Crystal, Case, Functional, Remark, Result
Hf0.5Zr0.5O2(100) thin-film capacitor (tetragonal P42/nmc polymorph) with Ti-terminated TiN(111) electrodes at zero bias (short circuit), "8 cation planes thick, ordered alloy, clamped to the polar phase's lattice, pseudocubic indices, fourfold axis in the plane along the polar phase's long axis, rock-salt TiN strained to fit the film, abrupt single-domain model", RPBE on r2SCAN+rVV10 geometries, not checked against measurements; the reference film became distorted at an interface, "E(capacitor) − E(same capacitor, polar film) 33 meV per formula unit; part of the energy relative to the polar capacitor that comes from the two interfaces and the field -0.30 J/m²"
a shorted capacitor of tetragonal (P42/nmc) ZrO2 (100) between Mo(110) electrodes, "8 cation planes thick, clamped to the polar phase's lattice, pseudocubic indices, fourfold axis in the plane along the polar phase's long axis, bcc Mo strained to fit the film, abrupt single-domain model", PBEsol with a finer k-mesh on r2SCAN+rVV10 geometries, not checked against measurements, "E(capacitor) − E(same capacitor, polar film) 30 meV per formula unit"